crystal & space group & case & functional & E$_{bind}$ (single H interstitial) [eV] & ΔV$_{rel}$(H_i) [Å3] & change in the cell's net magnetic moment due to a single hydrogen interstitial [μ_B] \\
\hline
LiZr2TaN4 & P4/mmm & interstitial H & DFT (r2SCAN) & -0.72 & 3.4 & 0.00 \\